Crystal  Symmetry  Functional  Remark  Result
magnesium mercury selenide (Mg<sub>4</sub>HgSe<sub>5</sub>)  R3m  Boltzmann equation in the hybrid HSE06  -  wave-like tunneling fraction of κ<sub>L</sub> at 300 K from the Boltzmann transport equation with HSE06 2.00 %; κ<sub>L</sub> anisotropy (max/min) at 300 K from the HSE06 phonon BTE 3.89; κ<sub>L</sub> along the lowest-κ direction at 300 K (HSE06, BTE) 1.66 W m-1 K-1; mean relative phonon linewidth at 300 K (BTE, HSE06) 2.01 %; average κ<sub>L</sub> at 300 K (HSE06, BTE) 4.87 W m-1 K-1; HSE06 mean lattice thermal conductivity κ<sub>lat</sub> at 300 K including boundary scattering in 20 nm grains 1.97 W m-1 K-1
platinum selenide (Pt<sub>3</sub>Se<sub>4</sub>)  C2/m  r²SCAN+D4  -  mass density 10.34 g/cm^3; formation energy ΔE<sub>cp</sub> relative to the most competing phases 220 meV atom⁻¹; DOS(E<sub>F</sub>) 0.13 per eV per atom
PrGeH  Cmcm  Boltzmann equation in r²SCAN  without scattering by electrons; metallic, and in good metals electrons carry most of the heat; the lattice part leaves out scattering by electrons, so may be too high  lattice thermal conductivity anisotropy ratio κ<sub>max</sub>/κ<sub>min</sub> at 300 K (BTE, r2SCAN) 2.18; lowest directional κ<sub>L</sub> at 300 K (r2SCAN, phonon BTE) 7.64 W m-1 K-1; average lattice thermal conductivity at 300 K (r2SCAN) 12.32 W m-1 K-1
mercury zinc telluride (HgZn<sub>2</sub>Te<sub>3</sub>)  Cc  r²SCAN  -  cell volume per atom 30.6 A^3/atom